According to r²SCAN, a (001) slab of pyrite-type nickel disulfide in Pa-3, #205 (8.3-Å-thick slab) has a WF of 4.90 eV.

According to GGA-PBE, a (111) slab of Al3Ni in Pm-3m, #221 (8.9-Å-thick slab) has a WF of 4.13 eV.

According to r²SCAN, a (110) slab of MnFePdSi in F-43m, #216 (4.1-Å-thick slab) has a WF of 4.26 eV.

According to GGA-PBEsol, a (100) slab of Ti2NbN3 in C2/m, #12 (6.5-Å-thick slab) has a WF of 2.93 eV.

At the GGA-PBEsol level, a (110) surface slab of titanium dioxide (TiO2) (~10 Å thick, outermost O replaced by Se) shows a WF of 5.49 eV.

According to PBE+D3, a (0001) slab of hcp copper in P6_3/mmc, #194 (10.3-Å-thick slab) has a WF of 4.43 eV. Measurements on Cu (Fm-3m) find a work function of 4.6 eV (approximate value).

According to DFT-LDA, a (001) slab of Ru2Rh in C2/c, #15 (4.2-Å-thick slab) has a WF of 5.41 eV.

According to GGA-PBE, a (110) slab of Zr2CN in P4/mmm, #123 (6.9-Å-thick slab) has a WF of 2.86 eV.